Computed values

When interstitial H in Ti3GeO8 [C222] is calculated with r2SCAN with HSE06 band edges (remark: further charges may be stable), the zero phonon line (hole capture at charge 0) is 3.70 eV, the relaxation energy (hole capture at charge 0) is 0.67 eV, the mean phonon energy (hole capture at charge 0) is 91 meV, the lower bound on the Huang Rhys factor (hole capture at charge 0) is 7.4, the classical barrier to nonradiative capture (hole capture at charge 0) is 3.43 eV and the emission peak if radiative (hole capture at charge 0) is 3.03 eV.
We ran r2SCAN with HSE06 band edges on a vacancy on the Ga sublattice in Ga3Al2P3S3 [Pmm2] (site 1a: 0 0 0) and found that its zero phonon line (hole capture at charge 0) is 1.39 eV, its relaxation energy (hole capture at charge 0) is 0.40 eV, its mean phonon energy (hole capture at charge 0) is 25 meV, its lower bound on the Huang Rhys factor (hole capture at charge 0) is 15.6, its classical barrier to nonradiative capture (hole capture at charge 0) is 0.62 eV and its emission peak if radiative (hole capture at charge 0) is 0.99 eV.